formula; space group; case; theory; remark; result
cubic Cu; Fm3̄m; Zn_Cu-N_i pair, cell with 108 lattice sites, defect–defect distance 1.99 Å, 4 bridging host atoms, N 5-fold coordinated to Cu; DFT-r2SCAN; not checked against measurements; binding energy (positive if they attract) -0.090 eV
single Rh atom on unsupported monolayer hexagonal BN with a six-atom ring hole passivated by 6 H, one per rim atom; -; -; HSE06+rVV10 on r²SCAN+rVV10 geometries; the same calculation in r2SCAN+rVV10 missed its lab check; "binding energy (at its deepest site, against the free atom, positive if bound) 1.70 eV; energy relative to the free atom (at the transition state for passing through) -1.02 eV; energy relative to an adatom on the pristine sheet (at its deepest site) -0.75 eV; energy relative to an adatom on the pristine sheet (at the transition state for passing through) -0.06 eV"